First-principles data

Task: estimate the r²SCAN+rVV10 result for a neutral H interstitial defect (H$_\text{i}$) in Ge$_{3}$N$_{4}$ (I$\bar{4}$3d) (simulation box of 28 atoms).
Answer: calculated widest gap near the Fermi level 1.829 eV and calculated gap between filled and empty levels 0.000 eV

Q: What does SCAN give for ordered Al$_{0.75}$Ga$_{0.25}$As$_{0.5}$Sb$_{0.5}$ (Pm) (remark: doubtful: it includes the strain energy of another functional's geometry)?
A: The energy of mixing from Ga2AsSb and Al2AsSb in the R3m structure is 2.957 meV/atom.

Q: What does DFT (LDA) give for a 2D sheet of WSSe (R3m) (3-layer) (remark: doubtful)?
A: The electron affinity is 3.56 eV.

Task: estimate the WC result for a neutral Hf-on-Ti antisite defect (Hf$_\text{Ti}$) in ordered Hf$_{0.5}$Ti$_{0.5}$Si$_{2}$ (P2$_{1}$/m) (simulation box of 24 atoms).
Answer: density of states within about 0.4 eV of the Fermi level 0.253 states/eV per atom

Q: What does DFT-PBEsol give for a neutral F vacancy in Cd2NF (R-3m) (28-atom cell, from the pure elements)?
A: The formation energy is 3.99 eV.

Q: What does DFT-PBE give for Li2Au3Sn (C2/m)?
A: The density of states within about 0.2 eV of the Fermi level is 0.277 states/eV per atom.

Task: estimate the PW91 result for the (100) surface plane of LiGaO$_{2}$ (Pna2$_{1}$) (film 8.1 angstroms in thickness) (remark: doubtful: it includes the strain energy of another functional's geometry).
Answer: surface energy 1.40 J/m2

Task: estimate the PET-OMat-S (machine-learned potential) result for a neutral Si vacancy defect (v$_\text{Si}$) (8-fold site) in C49-TiSi$_{2}$ (Si-rich limit, 30-atom supercell).
Answer: formation energy 1.31 eV